## InAlAsBi(11-20) slab (space group R3m), 15.6 Å film
r2SCAN results
IP: 4.73 eV

## gallium arsenide, film, in (110) orientation,, about 8 Å thick, with P for the outermost As
LDA results
IP: 5.37 eV

## BiSbTe3 (space group P2/m), nanosheet, 2 layers
vdW-DF-cx results
IP: 4.91 eV

## 2H-tin disulfide (space group P-3m1), nanosheet, 4 layers
HSE06 results
IP: 7.23 eV
expt.: SnS2 (P-3m1): ionisation energy = 6.44 eV (single crystal, 300 K, slight surface contamination, possible band bending, XPS)

## BiSbS2I2 (space group Pmn2_1), nanosheet, 1 layer
HSE06 results
IP: 6.17 eV

## Sb2SeTe2 (space group R3m), nanosheet, 3 layers
r²SCAN+D3(BJ) results
remark: doubtful
IP: 5.53 eV

## HfSSe (space group P3m1), nanosheet, 5 layers
PBE+D3(BJ) results
IP: 5.68 eV

## W4S3O5, neutral vacant oxygen site (site 4 of 4) in a sheet, 36-atom cell
PBE results
remark: doubtful
IP: 5.12 eV

## Ruddlesden-Popper Ba2ZrS4(100) slab, 12.3 Å film
HSE06@PBE results
IP: 5.09 eV

## AlBNSb (space group P3m1), (11-20) surface, 3.4 Å film
r2SCAN results
IP: 5.04 eV

## Cd2AsBr(11-20) slab (space group P3m1), 4.4 Å film
PBEsol results
IP: 5.59 eV

## SnGeO4(001) slab (space group P2_1/c), 9.8 Å film
PBEsol results
IP: 7.56 eV

## wurtzite silicon carbide(11-20) slab, 9.2 Å film, hydrogen-capped
HSE06@PBE results
IP: 5.70 eV

## GeBi2Te4 (space group R3m), nanosheet, 1 layer
rVV10 results
remark: doubtful
IP: 5.33 eV

## NiPtO4 (space group P2/m), sheet, 2 layers
rev-vdW-DF2 results
IP: 7.54 eV

## PbWS4(001) slab (space group I4_1/a), 11.6 Å film
PBEsol results
IP: 6.08 eV

## bromellite (beryllium oxide), (11-20) facet, 8.1 Å film
PW91 results
IP: 7.38 eV

## Al2InGaTeSe3 (space group Cm), nanosheet, 2 layers
PBE+D3(BJ) results
remark: doubtful
IP: 5.66 eV

## InTe (space group P63/mmc), sheet, 2 layers
LDA results
IP: 5.29 eV

## ZnGeBr6 (space group R3), sheet, 2 layers
optB86b-vdW results
remark: doubtful: the reference from which the result counts may be unsound
IP: 7.02 eV

## In4Se3S (space group Cm), nanosheet, 2 layers
PBE+D3(BJ) results
remark: doubtful
IP: 5.82 eV

## SnGeTe2(010) slab (space group Cm), 8.6 Å film
PBE results
IP: 4.65 eV

## BiSbSeTe2, nanosheet
SCAN results
IP: 5.39 eV

## LaSbTe(100) slab (space group P4/nmm), 4.4 Å film
PBE results
IP: 4.89 eV